Simulation summary

LDA run on HgSe6Sn5(0 1 0) surface (space group C2/m), 18.8 Å film finished: N(E) within ~0.2 eV of E_F = 0.229 states/eV per atom
WC run on Ni2AuCuSn4 (space group P-3m1) finished: N(E) within ~0.2 eV of E_F = 0.436 states/eV per atom
r2SCAN run on CoCr2Te4(1 1 0) surface (space group C2/m), 11.2 Å film finished: N(E) within ~0.2 eV of E_F = 0.429 states/eV per atom, spin polarization near E_F = 37.06 %, largest atomic spin magnetic moment = 3.521 μ_B
HSE06 run on ScNiP (space group Pnma), (001) surface, 3.5 Å film finished: N(E) within ~0.2 eV of E_F = 0.462 states/eV per atom
r2SCAN run on CoPtSi2(0 0 1) surface (space group P21), 14.1 Å film finished: N(E) within ~0.2 eV of E_F = 0.304 states/eV per atom
r2SCAN+D3(BJ) run on TaNbW4 (space group P-3m1), (11-20) surface, 9.0 Å film finished: N(E) within ~0.2 eV of E_F = 0.658 states/eV per atom
r2SCAN run on Ag2LaY(1 1 0) surface (space group P4/mmm), 7.7 Å film finished: N(E) within ~0.2 eV of E_F = 0.944 states/eV per atom
PBEsol+SOC run on FePtSc2(1 1 0) surface (space group P4/mmm), 9.0 Å film finished: N(E) within ~0.2 eV of E_F = 0.998 states/eV per atom, largest atomic spin magnetic moment = 2.239 μ_B, largest absolute orbital contribution to an atom's magnetic moment = 0.110 μ_B
r2SCAN+SOC run on AuZr8(0 0 1) surface (space group I4/mmm), 4.2 Å film (remark: doubtful) finished: N(E) within ~0.2 eV of E_F = 0.812 states/eV per atom
AM05 run on Pt3Rh2(0 0 1) surface (space group I4/mmm), 9.7 Å film finished: N(E) within ~0.2 eV of E_F = 1.902 states/eV per atom
r2SCAN+rVV10 run on Cd4FeOSe4(1 0 0) surface (space group I-4), 18.1 Å film finished: N(E) within ~0.2 eV of E_F = 0.127 states/eV per atom, spin polarization near E_F = -91.91 %, largest atomic spin magnetic moment = 3.423 μ_B
LDA run on Au2Ge4Y3 (space group C2/m) finished: N(E) within ~0.2 eV of E_F = 0.396 states/eV per atom
r2SCAN run on MgPdGa (space group P-62m), (10-10) surface, 8.5 Å film finished: N(E) within ~0.2 eV of E_F = 0.363 states/eV per atom
PBEsol run on Ag3CoCu2(11-20) surface (space group P3m1), 8.2 Å film finished: N(E) within ~0.2 eV of E_F = 0.600 states/eV per atom, spin polarization near E_F = -38.43 %, largest atomic spin magnetic moment = 1.817 μ_B
LDA run on HfAu5 (space group Cmmm), (010) surface, 18.1 Å film finished: N(E) within ~0.2 eV of E_F = 0.497 states/eV per atom
r2SCAN run on ScInAl, (11-20) film, about 14 Å thick, with Mg for the outermost Al finished: N(E) within ~0.2 eV of E_F = 0.525 states/eV per atom
r2SCAN run on CaCu2Mg2 (space group I4/mmm) finished: N(E) within ~0.2 eV of E_F = 0.449 states/eV per atom
HSE06 run on AlZr4(1 1 0) surface (space group I4/m), 5.0 Å film finished: N(E) within ~0.2 eV of E_F = 1.046 states/eV per atom
TM run on Y2Pd4Sn (space group R-3m), (10-11) surface, 7.7 Å film finished: N(E) within ~0.2 eV of E_F = 0.563 states/eV per atom
vdW-DF3-opt2 run on CaZn4Al2 (space group I4/mmm) finished: N(E) within ~0.2 eV of E_F = 0.418 states/eV per atom
optPBE-vdW run on SrMn2C2 (space group I4/mmm) finished: N(E) within ~0.2 eV of E_F = 0.658 states/eV per atom, spin polarization near E_F = -37.17 %, largest atomic spin magnetic moment = 1.665 μ_B
r2SCAN run on Ag4Cu(0 0 1) surface (space group Cmcm), 6.0 Å film (remark: doubtful: the k-mesh, or the interpolation on it, may be too coarse) finished: N(E) within ~0.2 eV of E_F = 0.341 states/eV per atom
PBEsol run on NbTa5W6(0 0 1) surface (space group Immm), 6.8 Å film finished: N(E) within ~0.2 eV of E_F = 0.902 states/eV per atom
HSE06 run on CuPt5W4(1 0 1) surface (space group P4/mmm), 10.8 Å film finished: N(E) within ~0.2 eV of E_F = 0.493 states/eV per atom
TM run on Y2RhSn (space group P21/m), (010) surface, 3.9 Å film finished: N(E) within ~0.2 eV of E_F = 0.844 states/eV per atom
HSE06 run on AuCaZn3, (100) thin film, about 8 Å thick (remark: doubtful) finished: N(E) within ~0.2 eV of E_F = 0.373 states/eV per atom
PBEsol run on Al5Fe2Ti(1 0 0) surface (space group I4/mmm), 5.9 Å film finished: N(E) within ~0.2 eV of E_F = 0.897 states/eV per atom, spin polarization near E_F = -42.43 %, largest atomic spin magnetic moment = 2.039 μ_B
OFR2 run on CrB (chromium monoboride), (100) thin film, about 9 Å thick finished: N(E) within ~0.2 eV of E_F = 0.780 states/eV per atom
r2SCAN run on NbNiPZr(0 1 0) surface (space group P21/m), 3.6 Å film finished: N(E) within ~0.2 eV of E_F = 0.728 states/eV per atom
r2SCAN run on Ni4S, (001) thin film, about 10 Å thick finished: N(E) within ~0.2 eV of E_F = 1.097 states/eV per atom
HSE06 run on Pd2SnY(10-10) surface (space group P63/mmc), 7.8 Å film finished: N(E) within ~0.2 eV of E_F = 0.589 states/eV per atom
PBEsol run on AgAl4Ni3(11-20) surface (space group R3m), 6.8 Å film finished: N(E) within ~0.2 eV of E_F = 0.933 states/eV per atom, spin polarization near E_F = -51.72 %, largest atomic spin magnetic moment = 0.705 μ_B